DFT results

Q: What does r2SCAN give for P2TeY3 (space group P-3m1)?
A: The volume per atom is 24.9 A^3/atom.

Q: What does r2SCAN, from the Fermi surface give for Cr3Si-type Nb3Pt?
A: The average plasma frequency is 2.72 eV.

Q: What does r2SCAN with the coupling to phonons give for B7ReTb3 (space group Cmcm)?
A: The γ (r2SCAN) is 13.85 mJ/(mol K²).

Q: What does r2SCAN+rVV10 give for MgCdSe2 (space group I-42d) (temperature: 300)?
A: The highest principal lattice thermal conductivity (LTC) at room temperature from an r2SCAN phonon BTE calculation is 5.22 W/(m K), the average LTC at room temperature excluding isotope scattering, from r2SCAN Boltzmann transport calculations is 5.31 W/(m K), the four-phonon scattering fraction for heat-carrying modes at room temperature from the Boltzmann transport equation with r2SCAN is 19.4 %, the phonon mean free path at which the normalized cumulative κ_L reaches 0.5 (BTE with r2SCAN, T = 300 K) is 123.6 nm, the r2SCAN-BTE κ_l ∥ a at room temperature is 5.22 W/(m K) and the κ_ph(300 K) parallel to b from the Peierls–Boltzmann equation at the r²SCAN level is 5.22 W/(m K).